Calculated properties

At the r²SCAN level, the Zr–F complex (Zr_Y–F_O) in cubic yttrium sesquioxide (q = -2, 6-fold coordinated Y site, host Y–O bond lengths 2.25–2.33 Å) (remark: the ground state's spin is unsure) shows a Bader charge of Y (one atom 2.1 Å from the defect's centre) of 2.05 e, a Bader charge of O (one atom 2.2 Å from the defect's centre) of -1.47 e, a Bader charge of Y (one atom 2.3 Å from the defect's centre) of 2.07 e, a Bader charge of O (one atom 2.6 Å from the defect's centre) of -1.46 e, a Bader charge of Y (one atom 3.0 Å from the defect's centre) of 1.56 e and a Bader charge of O (one atom 3.1 Å from the defect's centre) of -1.45 e.